First-principles data

According to PBEsol on r2SCAN+rVV10 geometries, B1 MgO with 1 substitutional Be on the Mg sublattice per 16-formula-unit supercell ((111) film clamped to the lattice of VN, space group Cm, pseudocubic axes a ≤ b ≤ c) (remark: not checked against measurements) has a mean Born effective charge of O along a of -1.96 e, a mean Born effective charge of O along b of -1.96 e and a mean Born effective charge of O along c of -1.96 e.

At the DFT-PBEsol level, an unsupported (111) film with a thickness of 1.13 nm, made of platinum (Fm-3m) (5-layer slab at 300 K, current in the [10-1] direction, from site projections within atomic spheres) shows a share of the ballistic conductance (layer 1 from the top) of 19.2 %, a share of the ballistic conductance (layer 2 from the top) of 20.8 % and a share of the ballistic conductance (layer 3 from the top) of 20.1 %.

According to LAK on r2SCAN geometries, a Zn atom (neighbours O at 1.93, 2.07 and 2.17 Å; H at 1.59 Å; nearest metal Ga at 2.72 Å; 1.59 Å from the defect) at an O vacancy holding one H (charge 0; as H on metal; the missing O was bonded to 1 Ga and 2 Zn; nearest metals Ga at 1.7 Å, Zn at 1.8 Å, Zn at 2.2 Å, Zn at 2.6 Å and Ga at 3.2 Å) in amorphous 1:3:6 indium-gallium-zinc oxide (remark: a learned potential made the glass; this form is never the stable one in HSE06) has a net s spin on the atom (in its PAW sphere) of -0.008 electrons, a net p spin on the atom (in its PAW sphere) of 0.016 electrons and a net d spin on the atom (in its PAW sphere) of 0.030 electrons.

At the DD-r2SCAN + one-dimensional multiphonon theory with HSE06 coupling level, F on N's site in wurtzite GaN (P63mc) (net spin 1 μB at charge +1 and 0 μB at charge 0) (remark: one charge is never the lowest (negative U); such values missed their lab check badly, and real capture can be far faster) shows a direct multiphonon capture cross-section at 300 K (hole capture at charge 0) of 1.9e-21 cm².

According to DD-r2SCAN, the point defect Mo_Hf in m-hafnium dioxide (total spin moment of 2 μB in the -2 charge state and 1 μB in the -3 charge state) (remark: one charge is never the lowest (negative U); the carrier changes its orbital on the way; from an extrapolated curve; such barriers missed their lab check, and real ones can be far lower) has a classical capture barrier from the configuration-coordinate curves (electron capture at charge -2) of 0.27 eV and a Marcus capture barrier (electron capture at charge -2) of 0.23 eV.

At the DD-RSH-CAM level, the point defect Sn_Al in Al7ScN8 (Cm) (ordered compound, not a random alloy, Wyckoff site 2a, 4 × N at d_avg = 1.91 Å) (remark: a further charge may be stable; this method missed its lab check) shows a highest stable charge of 1 e.

At the r2SCAN + transition-state theory with r2SCAN vibrations level, niobium trialuminide (I4/mmm) (tetragonal D0_22, Al excess of 0.2 at.%) (remark: this method missed its lab check on diffusion in compounds; leaves out a mechanism that could be faster; a lower path may exist) shows a Arrhenius activation energy at 300 °C of the net-transport (not tracer) diffusivity of Al (in the basal plane) of 3.75 eV, a log10 of the net-transport (not tracer) diffusivity of Al in cm²/s at 100 °C (in the basal plane) of -50.6, a log10 of the net-transport (not tracer) diffusivity of Al in cm²/s at 300 °C (in the basal plane) of -32.9, a log10 of the net-transport (not tracer) diffusivity of Al in cm²/s at 400 °C (in the basal plane) of -28.0, a prefactor of the net-transport (not tracer) diffusivity of Al (in the basal plane) of 1 cm²/s and an activation volume of the net-transport (not tracer) diffusivity of Al (in the basal plane) of 1.22 atomic volumes.

At the DFT (LDA) level, rutile TiO2 with 1 Sr for Ti and 2 F for O in 8 formula units (lowest arrangement found, stress-free, space group Imm2, the ideal rutile cell's axes a ≤ b) (remark: the same calculation in r2SCAN+rVV10 missed its lab check; undoped rutile TiO2 comes out much too soft) shows a soft-mode frequency along a of 32 cm-1, a soft-mode frequency along b of 32 cm-1, a soft-mode frequency along c of 239 cm-1, a soft-mode share of the ionic permittivity along a of 0.11, a soft-mode share of the ionic permittivity along b of 0.11 and a soft-mode share of the ionic permittivity along c of 0.29.

At the HSE06 on r2SCAN geometries level, an O atom (bonded to 1 In and 2 Ga; 2.17 Å from the defect) at interstitial H (charge -1; as a hydroxyl; nearest metals Ga at 2.2 Å, Zn at 2.4 Å, Ga at 2.4 Å, In at 2.9 Å and Ga at 3.0 Å) in InGaZnO4 in the amorphous phase (remark: such values missed their lab check; a learned potential made the glass; metals trap two of the electrons, and in HSE06 such forms are almost never as stable as charge +1; includes a lasting rearrangement of the glass) shows a quadrupole coupling C_Q of ¹⁷O of 6.23 MHz.

At the B2GP-PLYP-D3(BJ)//ωB97X-D3(BJ) level, gaseous SiH3 (name: silyl radical) (remark: not checked against measurements) shows a vertical ionization energy of 8.80 eV, a vertical electron affinity of 0.78 eV and an anion vertical detachment energy of 1.74 eV.

According to DFT-PBEsol, wurtzite AlN with Zn on 25% of the cation sites and Ta on 12.5% of the cation sites (stress-free, one quasi-random Al30Zn12Ta6N48 cell) has a static permittivity perpendicular to c (at fixed strain) of 10.28 and a static permittivity along c (at fixed strain) of 13.17.

According to RPBE//r2SCAN+rVV10, the reaction H* + H* → H2(g) (recombinative desorption) at neighbouring atoms of two dimers in one row (Si-H and Si-H) on otherwise clean Si(001)-2×1 in which one P atom replaces the first atom's dimer partner (2.36 nm² surface cell) (remark: not checked against measurements; a bare dimer is flat rather than buckled in some state) has a reaction energy (to the separated products) of 1.73 eV, a reaction energy (to the adsorbed products, before desorption) of 1.78 eV and a desorption energy of the gaseous product of -0.04 eV.